First-principles data

According to r²SCAN, Cs3Fe4P4O16 in P1, No. 1 has a ρ of 3.59 g cm⁻³, a formation energy with respect to competing phases of 12 meV per atom, an energy of cohesion of 5.13 eV per atom and an electronic density of states at the Fermi level N(EF) of 0.50 per eV per atom.

According to r²SCAN, CsAgCl2 (cesium silver chloride) in R-3m, No. 166 has a ρ of 3.97 g cm⁻³ and an energy of cohesion of 2.94 eV per atom.

According to r²SCAN, LaAuS2 (lanthanum gold sulfide) in P21/c, No. 14 has a shear modulus of 9 GPa and a modulus of elasticity of 25 GPa.

At the r²SCAN level, intermetallic Sr6NiZnSn in Immm, No. 71 shows a cell volume per atom of 36.0 A^3/atom.

At the GGA-PBE level, intermetallic GdPt3 in Pm-3m, No. 221 shows a ΔEf of -0.94 eV per atom.

At the r²SCAN level, W3O4Cl8 in P1, No. 1 shows a high-frequency dielectric constant ε∞ (r2SCAN) of 4.80.

At the r2SCANh level, T2-Al2MgC2 shows a computed band gap Eg of 2.65 eV.

At the r2SCAN+rVV10 level, MgBe2Se3 (magnesium beryllium selenide) in Cmc21, No. 36 shows a cell volume per atom of 19.7 A^3/atom.